First-principles data

non-crystalline Si3N4 with areal densities of 4.3 F and 4.3 NH per square nanometre, reaction N-H* + HfCp(NMe2)3 → N-Hf(C5H5)(NMe2)2* + HNMe2 (HfCp(NMe2)3 = (cyclopentadienyl)tris(dimethylamido)hafnium), 1.16 nm² periodic slab, gas held at 10 Pa / transition-state theory on rev-vdW-DF2//r2SCAN+rVV10 (remark: this method missed its lab check on sticking probabilities; crowded by its periodic images; its edge-sharing tetrahedra may be unusually reactive; one patch of a glass that a learned potential made; other bonds change too; the adsorbed molecule has a nearly broken bond; the slab has a lower form) / Arrhenius activation energy of the reaction from the adsorbed state (250 °C): 0.56 eV / log10 of the rate constant of the reaction from the adsorbed state in s⁻¹ (250 °C): 7.1
gas-phase DEA reaction GeF2(NH2)2 + e⁻ → GeF(NH2)2 + F⁻ / B2GP-PLYP-D3(BJ)//ωB97X-D3(BJ) (remark: not checked against measurements) / thermochemical threshold energy at 0 K: 2.22 eV
InP(110) + 12.2 Cl/nm² (adsorbed on the bare surface), reaction 1/2 Cl2(g) → Cl(surface), in-plane supercell area: 1.47 nm2 / r2SCAN+rVV10 (remark: this method missed its lab check on metals; a rebuilt layer, which a real surface needn't reach) / mean reaction energy (from zero up to this coverage): -1.76 eV / mean reaction energy (from 10.9 per nm² up to this coverage): -2.07 eV
gaseous Ir(Me-amd)(CO)2, Me-amd: N,N'-dimethylacetamidinate / ωB97X-D3(BJ) / dipole moment: 4.90 D
stack of α-In2Se3-type Ga2Se3 (fourfold side down), α-In2Se3-type Ga2Se3 (fourfold side up) and α-In2Se3-type Ga2Se3 (fourfold side down) (bottom to top) in AbBcA BcAaB AbBcA stacking, stacking order: bottom → top, anions: uppercase / DFT-LDA (remark: not checked against measurements) / spacing between the facing atomic planes of layers 1 and 2 (from the bottom): 2.901 Å / spacing between the facing atomic planes of layers 2 and 3 (from the bottom): 3.141 Å
wurtzite AlN with Cr on 4.17% of the cation sites, stress-free, one quasi-random Al46Cr2N48 cell, single domain / r2SCAN+rVV10 (remark: not checked against measurements) / elastic constant C11: 375 GPa / elastic constant C12: 165 GPa / elastic constant C13: 114 GPa / elastic constant C33: 358 GPa / elastic constant C44: 119 GPa
H-covered Si(001)-2×1, strained by +1.5% in its plane, reaction BH3(g) + H* → BH2* + H2(g) (exchange with a surface group; the two bonds swap partners) at a surface Si atom, 2.44 nm² cell / HSE06-D3(BJ)//r2SCAN+rVV10 (remark: not checked against measurements; a higher saddle may lie on the way; no saddle was found) / activation barrier (from the adsorbed state): 0.83 eV / overall barrier (largest rise from any state to a later one, desorption included): 0.83 eV
the gas-phase dissociative electron attachment e⁻ + MoF3Cl2 → MoF3Cl + Cl⁻ / r2SCAN-D4//ωB97X-D3(BJ) (remark: not checked against measurements) / thermochemical threshold energy at 0 K: -0.79 eV
the gas-phase ligand exchange RhF6 + AlCl3 → RhClF5 + AlCl2F / transition-state theory with Eckart tunneling on ωB97M-V//ωB97X-D3(BJ) (remark: not checked against measurements; in ωB97M-V at 300 °C it's limited by collisions, so only an upper bound; a lower saddle may exist; overstated, as the saddle lies below the reactants; the pair may be trapped as a complex) / log10 of the rate constant in cm³ molecule⁻¹ s⁻¹ (100 °C, high-pressure limit): -9.6 / log10 of the rate constant in cm³ molecule⁻¹ s⁻¹ (200 °C, high-pressure limit): -9.6 / log10 of the rate constant in cm³ molecule⁻¹ s⁻¹ (300 °C, high-pressure limit): -9.5 / log10 of the rate constant in cm³ molecule⁻¹ s⁻¹ (400 °C, high-pressure limit): -9.5
gas-phase dissociation GaMe(O2CH) → GaMe + O2CH / B2GP-PLYP-D3(BJ)//ωB97X-D3(BJ) (remark: not checked against measurements) / bond dissociation energy at 0 K: 3.34 eV
α-cristobalite SiO2(101) with 4.9 Si-H per nm², band of the Si-H stretch of SiH bonded to three O (8 modes per cell), slab model with a cell area of 1.6 nm² / GGA-PBEsol / mean length of the stretching bonds: 1.482 Å
gaseous SiMe3(SiH3) / PBE0-D3(BJ) / dipole moment: 1.29 D / HOMO energy: -7.51 eV / calculated HOMO-LUMO gap: 7.21 eV / zero-point energy: 355.3 kJ/mol / standard entropy at 298 K: 391 J/(mol K) / harmonic wavenumber of the strongest infrared band: 840 cm-1